Calculations on one Kr atom in non-crystalline Ta<sub>2</sub>O<sub>5</sub> (at one cell's lowest site, centred 2.81 Å from the nearest atom of the undisturbed glass, closest contact Kr to O 2.96 Å, at rest) with r2SCAN+rVV10 (remark: a learned potential made the glass) yield a QTAIM charge of Kr of 0.04 e, a maximum host-atom displacement of 0.28 Å and an energy cost of deforming the glass of 0.17 eV.
Calculations on one Kr atom in hydrogenated amorphous silicon, with 10% H (modelled as H12Si108) (at one cell's lowest site, centred 2.57 Å from the nearest atom of the undisturbed glass, closest contact Kr to H 2.68 Å, at rest) with r2SCAN+rVV10 (remark: a learned potential made the glass) yield a QTAIM charge of Kr of -0.02 e, a maximum host-atom displacement of 0.13 Å and an energy cost of deforming the glass of 0.03 eV.